Simulation summary

compound, case, method, remark, result
unsupported slab model of β-Ga2O3(001) built from 6 cation layers of the C2/m crystal, "indices based on a 12.2 × 3.0 × 5.8 Å unit cell, 2×1 supercell, coverage of 2 NH3 per 37 Å² on each side", r2SCAN+rVV10, not checked against measurements; sensitive to the arrangement of H, average bond length of NH2 bonded to 1 cation on the surface with the lower vacuum level 1.89 angstrom; average net Bader charge of NH2 with 1 cation neighbor at the lower-vacuum-level surface -0.54 e; mean bond distance from O to its 3 nearest-neighbor cations at the surface where the vacuum level is lower 1.87 angstrom; Bader charge averaged over O sites bound to 3 cations on the face of lower vacuum level -1.29 e; mean bond distance from O to its 4 nearest-neighbor cations at the surface where the vacuum level is lower 2.01 angstrom; Bader charge averaged over O sites bound to 4 cations on the face of lower vacuum level -1.32 e
"free-standing Hf0.5Zr0.5O2 slab (parent phase: polar orthorhombic Pca21, orientation: (011), cation layers: 8)", "c-axis polarization, alternating hafnium and zirconium planes, NH3 uptake of 1 per 37 Å² per side", r2SCAN+rVV10, not checked against measurements; it may have no barrier to the lower form; only metastable, mean bond distance of NH2 with 1 neighboring cation at the surface with negative polarization charge 2.05 angstrom; mean net charge from Bader analysis of NH2 with 1 cation neighbour on the polarisation's negative face -0.58 e; ⟨dM–O⟩ for μ_2-O at the negative polar surface 2.02 angstrom; Bader charge averaged over O atoms bound to 2 cations on the face with negative polarization charge -1.27 e; ⟨dM–O⟩ for μ_3-O at the negative polar surface 2.09 angstrom; Bader charge averaged over O atoms bound to 3 cations on the face with negative polarization charge -1.30 e
"free-standing ZrO2 slab (parent phase: polar orthorhombic Pca21, orientation: (011), cation layers: 8)", "P along c, adsorption of 1 NH2⁻ on the P+ surface and 1 H⁺ on the P− surface per 38 Å²", r2SCAN+rVV10, not checked against measurements, mean bond length ⟨d⟩ between NH2 and its 1 cation neighbour on the face with positive bound charge 2.05 angstrom; mean Bader charge on NH2 bonded to 1 cation at the positive polar face -0.59 e; ⟨dM–O⟩ for μ_2-O at the positive polar surface 1.99 angstrom; mean QTAIM charge of O with 2 nearest-neighbour cations at the polarisation's positive face -1.26 e; ⟨dM–O⟩ for μ_3-O at the positive polar surface 2.11 angstrom; mean QTAIM charge of O with 3 nearest-neighbour cations at the polarisation's positive face -1.30 e
a free-standing (011) film of 8 cation layers cut from polar orthorhombic (Pca21) HfO2, "polar axis c, with 3 NH3 taken up on each face per 37 Å² cell", r2SCAN+rVV10, not checked against measurements, mean bond distance of NH2 with 1 neighboring cation at the surface with negative polarization charge 2.18 angstrom; mean net charge from Bader analysis of NH2 with 1 cation neighbour on the polarisation's negative face -0.64 e; mean bond distance of NH3 with 1 neighboring cation at the surface with negative polarization charge 2.33 angstrom; mean net charge from Bader analysis of NH3 with 1 cation neighbour on the polarisation's negative face 0.04 e; ⟨dM–O⟩ for μ_2-O at the negative polar surface 2.05 angstrom; Bader charge averaged over O atoms bound to 2 cations on the face with negative polarization charge -1.29 e